DFT results

tetragonal CaTiO3 (I4/mcm), -1% uniaxial strain along [110] by r2SCAN (remark: doubtful) → electron band mass 0.82 m_e
strontium zirconium titanium oxide Sr₃ZrTi₂O₉ (#123), under biaxial strain of +1% in the (110) plane by PBEsol (remark: doubtful) → directionally averaged hole effective mass (harmonic mean) 1.742 m_e